Calculated properties

Within HSE06, In4AlGa3N2As6 (space group Cm) (remark: doubtful: it includes the strain energy of another functional's geometry) is found to have an energy relative to the composition-weighted average of In₂Al₂NAs₃ and In₂Ga₂NAs₃ in their Pmm2 forms of 0.540 meV per atom.
A Cl_O center (3-fold site) in CsOsNO₃ (space group Pnma) (1 in every 12 substituted) was studied in LDA, where its calculated width of the largest electronic gap close to EF equals 2.140 eV and its calculated gap between the highest occupied and lowest unoccupied levels equals 0.288 eV.
The (001) facet of PdAgO₂ (space group P2/m) (19.6 Å thick film) was studied in PBEsol, where its calculated Eg equals 0.00 eV.
The (100) facet of Pt₈In (space group I4/mmm) (4.2 Å thick film) was studied in MACE-MPA-0 (machine-learned potential), where its E_surf equals 1.94 J m⁻².
An Ag_Cu center in stannite-type Cu₂CdSiTe₄ (1 in every 8 substituted) was studied in HSE06 (remark: doubtful: it includes the strain energy of another functional's geometry), where its substitution energy equals 0.19 eV.
A V_Co⁰ center (9-fold site) in Hf₂Co₁₂Si₇ (space group P6̄) (periodic cell with 42 atoms) was studied in PBEsol (remark: doubtful: the moment doesn't fit the electron count, so bands are partly filled on this k-mesh), where its total spin magnetic moment of the cell equals 0.868 Bohr magnetons and its largest single-site spin moment (m_max) equals 0.122 Bohr magnetons.
Within PBEsol, Zn5S2Te3 (space group I-4m2) is found to have a lowest optical-branch frequency at the BZ center (negative for an imaginary mode) of 43.61 1/cm.
Within MACE-MPA-0 (machine-learned potential), Mg6SSe5 (space group C2/m) is found to have an arithmetic mean of the Voigt and Reuss shear moduli of 42.73 GPa, an aggregate Young's modulus Y (VRH) of 104.5 GPa, a Poisson's ratio (Voigt–Reuss–Hill average) of 0.222, a vL (polycrystal) of 5.535 km s⁻¹, a transverse acoustic velocity vT in polycrystalline form of 3.308 km s⁻¹ and a ΘD (elastic) of 399.6 K.
The (100) facet of RaZnPF (space group P4/nmm) (8.3 Å thick film) was studied in r2SCAN, where its calculated lowest direct bandgap equals 1.413 eV.
Within HSE06, a Sn_Al center (site 2 of 7) in Hf₅Al₁₁ (space group P4mm) (1 in every 22 substituted) is found to have a D(E) averaged from about 0.4 eV below to about 0.4 eV above EF of 0.294 states/eV per atom.
A V_Ba⁰ center (next to 9 Ba, 2 In and 2 Mg) in Ba₆Mg₂In (space group Fmmm) (27-atom host supercell, chemical potentials taken from the elemental phases) was studied in LDA (remark: doubtful: it includes the strain energy of another functional's geometry), where its E_form equals 2.12 eV.
Al₃BAs₃P (space group Cm) was studied in HSE06, where its calculated Eg equals 1.65 eV.
GaLuO₃ (space group Cmcm) was studied in TM, where its calculated Eg equals 3.43 eV.
Within PBEsol, a Mn_Ni center (site 4 of 4) in Pd₃Ni₄ (space group R3m) (6.25% Mn doping) is found to have a length of lattice vector a of 2.628 Å, a length of lattice vector c of 43.83 Å, a mean dopant–neighbour distance over the 12 closest atoms of 2.588 Å and a relative change in mean atomic volume of 0.618 %.
ScMnFe4 (space group F-43m) was studied in r2SCAN+rVV10, where its D(E) averaged from about 0.4 eV below to about 0.4 eV above EF equals 1.116 states/eV per atom, its electron spin polarization in an energy window around EF equals -60.11 % and its largest single-site spin moment (m_max) equals 3.844 Bohr magnetons.
Within PBEsol, SrMo15 (space group R-3m) (close pair) is found to have a D(E) averaged from about 0.4 eV below to about 0.4 eV above EF of 0.638 states/eV per atom.
Within PBEsol, NdTlSe₂ (space group R3̄m) (remark: not the ground state) is found to have a net magnetic moment μ of 0.75 μB per atom.
Within r2SCAN, H₂Cd₂SO₆ (space group C2/c) is found to have a calculated width of the largest electronic gap close to EF of 3.372 eV and a calculated gap between the highest occupied and lowest unoccupied levels of 3.372 eV.
Within r2SCAN, NbNi2Zn3 (space group P4/mmm) is found to have a volume per atom of 13.0 Å³/atom.
Within EV93, Sr₂ZnO₂I₂ (space group I4/mmm) is found to have a direction-averaged hole mass mh (harmonic mean) of 0.766 m_e.
Within r2SCAN, a Ta_Cu center in Heusler TiCu₂Al (1 in every 16 substituted) is found to have a D(E) averaged from about 0.4 eV below to about 0.4 eV above EF of 0.454 states/eV per atom.
A Ge_Bi center in CaBiS₂Cl (space group C2/m) (1 in every 6 substituted) was studied in r2SCAN, where its substitution energy equals 1.19 eV.
A Hg_In center in indium monosulfide (space group Pnnm) (1 in every 16 substituted) was studied in MACE-MPA-0+D3(BJ) (machine-learned potential) (remark: doubtful: it relaxed to a cell whose proportions differ from the given one's by over 8%), where its substitution energy equals 0.94 eV.
LiAl₅S₄Se₄ (space group P4̄2m) was studied in PET-OMAD-S (machine-learned potential), where its volume per atom equals 22.2 Å³/atom.
CoNiZn₂ (space group Fm3̄m) was studied in BEEF-vdW (remark: doubtful: it includes the strain energy of another functional's geometry), where its formation energy equals -0.08 eV per atom.
CuIn₂ (space group Fm3̄m) was studied in PET-MAD-S 1.6 (machine-learned potential), where its arithmetic mean of the Voigt and Reuss shear moduli equals 28.54 GPa, its aggregate Young's modulus Y (VRH) equals 74.45 GPa, its C11 equals 98.33 GPa, its C12 equals 45.96 GPa, its C44 equals 30.22 GPa and its Poisson's ratio (Voigt–Reuss–Hill average) equals 0.304.
Within r2SCAN, Zn substituting for Al in AgAlO2 (space group Pna21) (1 in 8) is found to have a substitution energy of 6.03 eV.
Within HSE06, a Se_Br center (site 1 of 2) in ordered LiBr₀.₅I₀.₅ (space group Cm) (1 in every 12 substituted) is found to have a substitution energy of 2.71 eV.
Within r2SCAN, a Ga_Cu center in ilmenite-type CuVO₃ (space group R3̄) (1 in every 8 substituted) is found to have a substitution energy of -1.60 eV.
Within HSE06, the (100) facet of Pt₂Pd₂Sn (space group C2/m) (9.4 Å thick film) is found to have a D(E) averaged from about 0.2 eV below to about 0.2 eV above EF of 0.465 states/eV per atom.
Ag2SiSeTe2 (space group Cmc21) was studied in LDA, where its calculated Eg equals 0.25 eV.
Co₅Pd₃ (space group R3m) was studied in MACE-MPA-0 (machine-learned potential), where its formation energy equals 0.09 eV per atom.